formula, space group, case, method, remark, result
Ba2Au2Sn, Immm, "+3% biaxial strain in the (100) plane, other dimensions held", LDA (VWN), -, density of states within about 0.2 eV of the Fermi level 0.393 states/eV per atom
CaN2, I4/mmm, -, MS-B86bl, -, density of states within about 0.2 eV of the Fermi level 0.458 states/eV per atom; mean Fermi velocity 5.257 10⁵ m/s
AgMg3Zn2, P4/mmm, -, DFT-LDA, -, density of states within about 0.2 eV of the Fermi level 0.293 states/eV per atom
YTiPt, P4/nmm, -, HSE06 hybrid DFT, -, density of states within about 0.2 eV of the Fermi level 0.850 states/eV per atom; shear modulus (Hill average) 35.80 GPa; Young's modulus (Hill average) 97.14 GPa; elastic constant C11 167.8 GPa; elastic constant C12 83.29 GPa; elastic constant C13 85.02 GPa
Ca2Si3, C2/m, -, MS-B86bl, doubtful, density of states within about 0.2 eV of the Fermi level 0.364 states/eV per atom
Al2Cu2YZr, P-6m2, -, HSE06 hybrid DFT, -, density of states within about 0.2 eV of the Fermi level 0.651 states/eV per atom; shear modulus (Hill average) 59.30 GPa; Young's modulus (Hill average) 146.5 GPa; elastic constant C11 188.0 GPa; elastic constant C12 51.20 GPa; elastic constant C13 57.93 GPa
Mo3Pt2Rh, P4/mmm, using the Ta3RhPt2 cell parameters, DFT (PBEsol), -, "density of states within about 0.2 eV of the Fermi level 0.939 states/eV per atom; Drude plasma energy (mean over directions) 4.984 eV; Drude plasma energy (in the basal plane) 5.388 eV; resistivity times mean free path, ρλ (mean over directions) 9.974 10⁻¹⁶ Ω m²; resistivity times mean free path, ρλ (in the basal plane) 8.584 10⁻¹⁶ Ω m²; resistivity times mean free path, ρλ (along c) 14.76 10⁻¹⁶ Ω m²"
Al4Cu, R-3m, -, vdW-DF2, -, density of states within about 0.2 eV of the Fermi level 0.399 states/eV per atom
CN3VW3, Pmm2, -, DFT-LDA, -, density of states within about 0.2 eV of the Fermi level 0.409 states/eV per atom
CHf3Ta, Pm-3m, -, HISS, -, density of states within about 0.2 eV of the Fermi level 0.924 states/eV per atom; shear modulus (Hill average) 87.47 GPa; Young's modulus (Hill average) 223.5 GPa; elastic constant C11 277.5 GPa; elastic constant C12 112.2 GPa; elastic constant C44 90.83 GPa
NbMo2C2, R-3m, -, HSE06 hybrid DFT, -, density of states within about 0.2 eV of the Fermi level 0.377 states/eV per atom
Ge3SSeTe4, P3m1, -, DFT-LDA, -, density of states within about 0.2 eV of the Fermi level 0.670 states/eV per atom
Be2BiGe2Sb3, C2, -, DFT (PBEsol), -, density of states within about 0.2 eV of the Fermi level 0.040 states/eV per atom
CaGaSiSr, Amm2, -, SCAN, -, density of states within about 0.2 eV of the Fermi level 0.326 states/eV per atom
Hf2Nb2CN3, P-3m1, -, r2SCAN meta-GGA, -, density of states within about 0.2 eV of the Fermi level 0.297 states/eV per atom
IrNdSi3, I4mm, using the NdCoSi3 cell parameters, r2SCAN meta-GGA, -, density of states within about 0.2 eV of the Fermi level 0.304 states/eV per atom; spin polarisation near the Fermi level 13.73 %; largest spin moment on one atom 3.082 μB
HfTe, P-6m2, -, MS-PBEl, -, density of states within about 0.2 eV of the Fermi level 0.117 states/eV per atom
α-PdTi, -, shear strain of +3.38% between the [001] and [100] directions, DFT-LDA, -, density of states within about 0.2 eV of the Fermi level 1.187 states/eV per atom; mean Fermi velocity 2.910 10⁵ m/s
Ba3Ca, P4/mmm, -, r2SCAN meta-GGA, "doubtful: the average over energy may be far from the value at the Fermi level itself, and can even change the other way", density of states within about 0.2 eV of the Fermi level 1.446 states/eV per atom
Nb5Pt2Ta3, Amm2, -, HSE06 hybrid DFT, -, density of states within about 0.2 eV of the Fermi level 0.851 states/eV per atom
PdF3, R-3c, -, HSE06 hybrid DFT, doubtful: it relaxed to a cell whose proportions differ from the given one's by over 8%, density of states within about 0.2 eV of the Fermi level 0.311 states/eV per atom
MgHf4InC2, P-6m2, -, HISS, -, density of states within about 0.2 eV of the Fermi level 0.300 states/eV per atom
Al2Cu, C2/m, -, AM05, -, density of states within about 0.2 eV of the Fermi level 0.305 states/eV per atom
PtRh2Cu, Cmmm, -, MS-PBEl, -, density of states within about 0.2 eV of the Fermi level 1.471 states/eV per atom; mean Fermi velocity 3.120 10⁵ m/s